Simulation summary

| Crystal | Symmetry | Theory | Shear modulus [GPa] | Elastic modulus (E) [GPa] | Lateral contraction ratio ν | Density ρ [g/cm^3] | B [GPa] | Universal anisotropy factor A$_{U}$ | experiment |
|---|---|---|---|---|---|---|---|---|---|
| orthorhombic Al$_{4}$Ba$_{2}$CuPt | Amm2, #38 | DFT (r2SCAN) | 32.2 | 80.8 | 0.26 | 5.52 | 53.9 | 0.78 | - |
| orthorhombic AlLa$_{3}$MgO$_{8}$Sr | Amm2, #38 | DFT (r2SCAN) | 89.5 | 225 | 0.26 | 6.17 | 153 | 0.04 | - |
| CoAsS | Pca21 | DFT (r2SCAN) | 120 | 281 | 0.17 | 6.41 | 143 | 0.19 | density 6.3 g/cm³ (cobaltite, given as specific gravity) |
| rhombohedral Au$_{4}$InSc$_{2}$Zn | R-3m, #166 | DFT (r2SCAN) | 24.8 | 69.5 | 0.40 | 12 | 117 | 2.7 | - |
| BaMgS2 | Pmmn | r2SCAN+rVV10 | 28.1 | 72.0 | 0.28 | 3.72 | 54.2 | 0.63 | - |
| tetragonal CuPd$_{3}$ | I4/mmm, #139 | DFT (r2SCAN) | 51.0 | 140 | 0.37 | 11.2 | 178 | 1.9 | - |
| cubic CaCu$_{4}$In | F-43m, #216 | DFT (r2SCAN) | 41.7 | 110 | 0.31 | 7.32 | 97.6 | 0.28 | - |
| monoclinic Cu$_{3}$Pd$_{4}$Zr$_{2}$ | C2/m, #12 | DFT (r2SCAN) | 50.5 | 137 | 0.36 | 9.75 | 166 | 1.7 | - |
| tetragonal BaMg$_{4}$Sr$_{5}$ | P4/mmm, #123 | DFT (r2SCAN) | 10.7 | 26.4 | 0.23 | 2.66 | 16.4 | 0.76 | - |
| hexagonal CCaFKO$_{3}$ | P-6m2, #187 | DFT (r2SCAN) | 31.3 | 79.9 | 0.28 | 2.64 | 59.5 | 0.45 | - |
| monoclinic Al$_{2}$BaO$_{6}$Ti | C2/c, #15 | DFT (r2SCAN) | 24.9 | 69.7 | 0.40 | 3.97 | 114 | 27 | - |
| LaCrAl5 | P4/mmm | DFT (r2SCAN) | 52.1 | 126 | 0.21 | 3.82 | 70.7 | 0.29 | - |